Computed values

Compound; Symmetry; Case; Theory; Result
ScSr2VO6; P4/mmm, No. 123; -; DFT (PBE); "lattice parameter a 4.014 Å; length of lattice vector c 7.915 Å; crystal density 4.780 g cm⁻³; mean nearest-neighbour (NN) spacing 2.098 Å; shortest Sr–X distance (X in the first shell) 2.777 Å; longest Sr–X distance (X = first-shell neighbor) 2.860 Å"
TaNb4N5; R-3m; at 8 GPa; DFT (PBEsol); "lattice parameter a 3.074 Å; length of lattice vector c 37.60 Å; crystal density 10.08 g cm⁻³; mean nearest-neighbour (NN) spacing 2.165 Å"